DFT results

1. ZrGeTeSe$_{3}$ [Cmc2$_{1}$]: r2SCAN+rVV10 nearest-neighbour Ge–Se distance 2.48 Å, nearest-neighbour Te–Se distance 2.54 Å, nearest-neighbour Zr–Se distance 2.76 Å
2. HfTiSbP [P63mc]: r2SCAN meta-GGA nearest-neighbour Ti–P distance 2.47 Å, nearest-neighbour Hf–P distance 2.56 Å, nearest-neighbour Ti–Sb distance 2.82 Å
3. Tl$_{3}$CrSe$_{4}$ [I$\bar{4}$3m]: r2SCAN+rVV10 nearest-neighbour Cr–Se distance 2.27 Å, nearest-neighbour Tl–Se distance 3.13 Å
4. CeGeO [I4/mmm]: r2SCAN meta-GGA nearest-neighbour Ce–O distance 2.34 Å, NN Ge–Ge separation 2.82 Å
5. Na$_{2}$ReN$_{3}$ [Cmc2$_{1}$]: r2SCAN meta-GGA nearest-neighbour Re–N distance 1.75 Å, nearest-neighbour Na–N distance 2.38 Å
6. C$_{5}$H$_{4}$N$_{4}$O [C2/c]: r2SCAN+rVV10 nearest-neighbour H–O distance 1.05 Å, nearest-neighbour C–H distance 1.08 Å, NN N–N separation 1.31 Å, nearest-neighbour C–N distance 1.33 Å
7. CoIr$_{5}$Ga$_{4}$ [P4/mmm]: r2SCAN meta-GGA nearest-neighbour Ir–Ga distance 2.56 Å, nearest-neighbour Co–Ir distance 2.61 Å
8. Pd$_{2}$Ag$_{9}$Au [P$\bar{1}$]: r2SCAN meta-GGA NN Ag–Ag separation 2.84 Å, nearest-neighbour Pd–Ag distance 2.84 Å, nearest-neighbour Pd–Au distance 2.86 Å
9. Sr$_{2}$NiGa$_{3}$Ge$_{4}$ [P$\bar{4}$m2]: r2SCAN meta-GGA nearest-neighbour Ga–Ge distance 2.54 Å, nearest-neighbour Ni–Ge distance 2.55 Å, nearest-neighbour Sr–Ni distance 3.32 Å
10. Sc$_{4}$PBr$_{5}$ [C2/m]: r2SCAN+rVV10 nearest-neighbour Sc–P distance 2.43 Å, nearest-neighbour Sc–Br distance 2.71 Å
11. C14H13NO3S [P-1]: r2SCAN+rVV10 nearest-neighbour H–N distance 1.04 Å, nearest-neighbour C–H distance 1.08 Å, nearest-neighbour C–O distance 1.24 Å, NN C–C separation 1.38 Å, nearest-neighbour C–N distance 1.40 Å, nearest-neighbour O–S distance 1.44 Å
12. Rb2KCdF6 [P-1]: r2SCAN meta-GGA nearest-neighbour Cd–F distance 2.11 Å, nearest-neighbour K–F distance 2.52 Å, nearest-neighbour Rb–F distance 2.84 Å
13. Ag$_{7}$Au$_{3}$ [C2/m]: r2SCAN meta-GGA NN Ag–Ag separation 2.89 Å, nearest-neighbour Ag–Au distance 2.89 Å
14. Pb$_{3}$(SeO$_{3}$)$_{2}$I$_{2}$ [C2/c]: r2SCAN meta-GGA nearest-neighbour Se–O distance 1.68 Å, nearest-neighbour Pb–O distance 2.51 Å, nearest-neighbour Pb–I distance 3.22 Å
15. Au$_{6}$Ga [R$\bar{3}$]: r2SCAN meta-GGA nearest-neighbour Au–Ga distance 2.65 Å
16. Ag$_{8}$Au$_{4}$Bi [Pmm2]: r2SCAN meta-GGA NN Ag–Ag separation 2.82 Å, nearest-neighbour Ag–Au distance 2.85 Å, nearest-neighbour Ag–Bi distance 2.91 Å, NN Au–Au separation 2.96 Å
17. LiNiCr$_{4}$Se$_{8}$ [F$\bar{4}$3m]: r2SCAN meta-GGA nearest-neighbour Ni–Se distance 2.37 Å, nearest-neighbour Li–Se distance 2.44 Å, nearest-neighbour Cr–Se distance 2.49 Å
18. Sr2CuGe [P21/m]: r2SCAN meta-GGA nearest-neighbour Cu–Ge distance 2.49 Å, nearest-neighbour Sr–Cu distance 3.05 Å
19. CuO [I4/m]: r2SCAN+U nearest-neighbour Cu–O distance 1.95 Å
20. RbBrCl [I4/mmm]: r2SCAN+rVV10 NN Br–Br separation 2.44 Å, nearest-neighbour Br–Cl distance 2.82 Å, nearest-neighbour Rb–Cl distance 3.24 Å
21. NaGdRe₄O₁₆·4H₂O [P4̄n2]: r2SCAN meta-GGA nearest-neighbour O–H distance 0.97 Å, nearest-neighbour Re–O distance 1.72 Å, nearest-neighbour Gd–O distance 2.39 Å, nearest-neighbour Na–O distance 2.42 Å
22. WNi [P2$_{1}$/m]: r2SCAN meta-GGA NN Ni–Ni separation 2.47 Å, nearest-neighbour W–Ni distance 2.58 Å
23. Na$_{2}$BiInSe$_{4}$ [P2/m]: r2SCAN+rVV10 nearest-neighbour In–Se distance 2.80 Å, nearest-neighbour Bi–Se distance 2.92 Å, nearest-neighbour Na–Se distance 2.95 Å
24. LiAuF$_{2}$ [R$\bar{3}$m]: r2SCAN meta-GGA nearest-neighbour Li–F distance 2.01 Å, nearest-neighbour Au–F distance 2.07 Å
25. Sc$_{2}$Mo$_{4}$Cu$_{3}$C$_{3}$ [C2/c]: r2SCAN meta-GGA nearest-neighbour Mo–C distance 2.04 Å, nearest-neighbour Sc–C distance 2.34 Å, NN Cu–Cu separation 2.64 Å
26. CaGe3Cl8 [Cm]: r2SCAN+rVV10 nearest-neighbour Ge–Cl distance 2.26 Å, nearest-neighbour Ca–Cl distance 2.68 Å
27. AcGaO$_{3}$ [Pm$\bar{3}$m]: r2SCAN meta-GGA nearest-neighbour Ga–O distance 1.97 Å, nearest-neighbour Ac–O distance 2.79 Å
28. Sc$_{2}$FeCoGa$_{4}$ [Pm]: r2SCAN meta-GGA nearest-neighbour Co–Ga distance 2.45 Å, nearest-neighbour Fe–Ga distance 2.47 Å, nearest-neighbour Sc–Co distance 2.72 Å, nearest-neighbour Sc–Fe distance 2.77 Å
29. SrPd$_{4}$Sn$_{2}$ [P4$_{2}$/mnm]: r2SCAN meta-GGA nearest-neighbour Pd–Sn distance 2.67 Å, nearest-neighbour Sr–Sn distance 3.23 Å
30. CuAuZn$_{3}$ [P2$_{1}$/m]: r2SCAN meta-GGA nearest-neighbour Cu–Zn distance 2.48 Å, nearest-neighbour Cu–Au distance 2.60 Å, NN Zn–Zn separation 2.61 Å
31. Li4SnSiO6 [C2]: r2SCAN meta-GGA nearest-neighbour Si–O distance 1.81 Å, nearest-neighbour Li–O distance 1.97 Å, nearest-neighbour Sn–O distance 2.05 Å
32. Tl$_{2}$In$_{3}$Br$_{8}$ [C2/m]: r2SCAN+rVV10 nearest-neighbour In–Br distance 2.64 Å, nearest-neighbour Tl–Br distance 3.24 Å